Calculated properties

Within DFT-r2SCAN, orthorhombic Co₂Si is found to have a spin polarisation of the current, negative for the minority spin of 28 %, a lowest plasma frequency of any direction of 2.56 eV, a highest plasma frequency of any direction of 3.58 eV, a resistivity times mean free path of 17.2 10⁻¹⁶ Ω m², a resistivity times mean free path, along the best axis of 11.9 10⁻¹⁶ Ω m² and a resistivity times mean free path, along the worst axis of 24.0 10⁻¹⁶ Ω m².
Ir₂W (Cmcm, no. 63) was studied in DFT-r2SCAN, where its spin polarisation of the current, negative for the minority spin equals 0.00 %, its lowest plasma frequency of any direction equals 2.69 eV, its highest plasma frequency of any direction equals 6.09 eV, its resistivity times mean free path equals 12.8 10⁻¹⁶ Ω m², its resistivity times mean free path, along the best axis equals 7.2 10⁻¹⁶ Ω m² and its resistivity times mean free path, along the worst axis equals 30.9 10⁻¹⁶ Ω m².
Within DFT-r2SCAN, Al₃Co₄Ta (I4/mmm, no. 139) is found to have a spin polarisation of the current, negative for the minority spin of 62 %, a lowest plasma frequency of any direction of 2.09 eV, a highest plasma frequency of any direction of 3.84 eV, a resistivity times mean free path of 21.1 10⁻¹⁶ Ω m², a resistivity times mean free path, along the best axis of 16.6 10⁻¹⁶ Ω m² and a resistivity times mean free path, along the worst axis of 47.3 10⁻¹⁶ Ω m².
Al₇Fe₆ (R3̄m, no. 166) was studied in DFT-r2SCAN, where its spin polarisation of the current, negative for the minority spin equals 0.00 %, its lowest plasma frequency of any direction equals 0.93 eV, its highest plasma frequency of any direction equals 1.00 eV, its resistivity times mean free path equals 78.6 10⁻¹⁶ Ω m², its resistivity times mean free path, along the best axis equals 74.3 10⁻¹⁶ Ω m² and its resistivity times mean free path, along the worst axis equals 88.8 10⁻¹⁶ Ω m².
Zn₃Ni₁₂Mo (P4/mmm, no. 123) was studied in DFT-r2SCAN, where its spin polarisation of the current, negative for the minority spin equals 0.00 %, its lowest plasma frequency of any direction equals 1.21 eV, its highest plasma frequency of any direction equals 3.02 eV, its resistivity times mean free path equals 18.3 10⁻¹⁶ Ω m², its resistivity times mean free path, along the best axis equals 13.0 10⁻¹⁶ Ω m² and its resistivity times mean free path, along the worst axis equals 100.3 10⁻¹⁶ Ω m².
Within DFT-r2SCAN, Al₂TaTi (P4/mmm, no. 123) is found to have a spin polarisation of the current, negative for the minority spin of 0.00 %, a lowest plasma frequency of any direction of 5.53 eV, a highest plasma frequency of any direction of 5.72 eV, a resistivity times mean free path of 9.8 10⁻¹⁶ Ω m², a resistivity times mean free path, along the best axis of 9.1 10⁻¹⁶ Ω m² and a resistivity times mean free path, along the worst axis of 10.2 10⁻¹⁶ Ω m².
AlFe (R3̄m, no. 166) was studied in DFT-r2SCAN, where its spin polarisation of the current, negative for the minority spin equals 79 %, its lowest plasma frequency of any direction equals 3.26 eV, its highest plasma frequency of any direction equals 3.29 eV, its resistivity times mean free path equals 22.5 10⁻¹⁶ Ω m², its resistivity times mean free path, along the best axis equals 19.7 10⁻¹⁶ Ω m² and its resistivity times mean free path, along the worst axis equals 24.3 10⁻¹⁶ Ω m².